First-principles data

ZnNi3Ti4 (R-3m, rhombohedral)
functional: DFT (r2SCAN)
mean Bader charge (Ti): 1.26 e
mean Bader charge (Ni): -1.43 e
mean Bader charge (Zn): -0.74 e

YCe9O20 (P-1, triclinic)
functional: DFT (r2SCAN)
mean Bader charge (Ce): 2.40 e
mean Bader charge (Y): 2.28 e
mean Bader charge (O): -1.19 e

ScYLa2O (P4/mmm, tetragonal)
functional: r²SCAN+rVV10
mean Bader charge (La): 0.47 e
mean Bader charge (Y): 0.10 e
mean Bader charge (Sc): 0.43 e
mean Bader charge (O): -1.48 e

Rh8GeSb2 (Immm, orthorhombic)
functional: DFT (r2SCAN)
mean Bader charge (Rh): -0.21 e
mean Bader charge (Ge): 0.49 e
mean Bader charge (Sb): 0.58 e

La2ScNi3Ge4 (P-4m2)
functional: DFT (r2SCAN)
mean Bader charge (La): 1.52 e
mean Bader charge (Sc): 1.51 e
mean Bader charge (Ni): -0.51 e
mean Bader charge (Ge): -0.75 e

Y2Ti4Co3N3 (C2/c)
functional: DFT (r2SCAN)
mean Bader charge (Y): 1.66 e
mean Bader charge (Ti): 1.47 e
mean Bader charge (Co): -1.21 e
mean Bader charge (N): -1.86 e

VSc2ZnO6 (P1, triclinic)
functional: r²SCAN+U
mean Bader charge (Zn): 1.34 e
mean Bader charge (Sc): 2.11 e
mean Bader charge (V): 2.19 e
mean Bader charge (O): -1.29 e

Cu2ZrTeS2 (C2/m)
functional: DFT (r2SCAN)
mean Bader charge (Cu): 0.36 e
mean Bader charge (Zr): 1.95 e
mean Bader charge (Te): -0.75 e
mean Bader charge (S): -0.96 e

Zn3Ni4 (R-3, rhombohedral)
functional: DFT (r2SCAN)
mean Bader charge (Ni): -0.19 e
mean Bader charge (Zn): 0.25 e

AlFeCu2 (P4/mmm, tetragonal)
functional: DFT (r2SCAN)
mean Bader charge (Cu): -0.62 e
mean Bader charge (Fe): -0.36 e
mean Bader charge (Al): 1.59 e

Cs4H4Te2O10·10H2O (P-1)
functional: DFT (r2SCAN)
mean Bader charge (Cs): 0.90 e
mean Bader charge (H): 0.62 e
mean Bader charge (Te): 3.39 e
mean Bader charge (O): -1.26 e

Sn7Pd5 (C2, monoclinic)
functional: DFT (r2SCAN)
mean Bader charge (Pd): -0.66 e
mean Bader charge (Sn): 0.47 e